| crystal | symmetry | case | method | remark | result |
|---|---|---|---|---|---|
| alpha-quartz silicon(IV) oxide | - | silicon-site boron neighboring oxygen-site carbon, charge +1, C1 symmetry, local vibrational mode: the 3rd highest of 4 | PBEsol at r2SCAN's lattice | its lab check passed, but had no case like this | ω_harm 1292 cm-1 |
| H-covered Si(001)-2×1 | - | band of the rock of SiH2 bonded to two Si (the higher in wavenumber of 2 such; one mode per cell) at the reacting site before the step H* + H* → H2(g) (with one atom from each of two neighbouring top atoms that aren't dimerised (SiH-H and SiH-H); each site atom also has an outer H), 2.4 nm² cell | r2SCAN+rVV10 | less sure, as it couples to atoms that were held | harmonic vibrational wavenumber ν̃ 428 cm-1; ω_harm (D in place of H) 321 cm-1 |
| β-Si3N4(0001) with 6.0 NH2 and 6.0 NH per nm² | - | band of the bend of NH bonded to two Si (mixed with the wag of NH2 bonded to Si; the lower in wavenumber of 2 such; 9 modes per cell), 1.5 nm² cell | r2SCAN+rVV10 | such values missed their lab check in r2SCAN+rVV10 | harmonic vibrational frequency (intensity-weighted average) 779 cm-1; ω_harm (D in place of H) 570 cm-1 |
| alpha-Al2O3 | R-3c | Be on Al's site, charge +1, C1 but nearly C3 symmetry, local vibrational mode: the 2nd highest of 2 | HSE06 at r2SCAN's lattice | its lab check passed, but had no case like this; may lie within the host's longitudinal optical band | ω_harm 910 cm-1 |
| NH₂/OH/NH-terminated amorphous Si₂N₂O (1.7, 3.4 and 3.4 groups/nm², respectively) | - | band of the N-H stretch of NH bonded to two Si (2 modes per cell), computational cell 1.2 nm² in area | rev-vdW-DF2 | such values missed their lab check in r2SCAN+rVV10; one small patch, and a learned potential made the glass | harmonic vibrational frequency (intensity-weighted average) 3413 cm-1 |
| monoclinic hafnium dioxide | - | oxygen-site carbon neighboring hafnium-site tantalum, charge -2, at a 4-fold site of O, C1 symmetry, local vibrational mode: the only one | r2SCAN meta-GGA | its lab check passed, but had no case like this; may lie within the host's longitudinal optical band | ω_harm 839 cm-1 |
| indium gallium zinc oxide | P2/m, no. 10 | zinc-site magnesium neighboring hydrogen at an interstitial site, Ga and Zn ordered in rows, charge +1, C1 symmetry, local vibrational mode: the 3rd highest of 3, a bend or wag of H across its bond to O | RPBE at r2SCAN's lattice | may lie within the host's longitudinal optical band | ω_harm 697 cm-1 |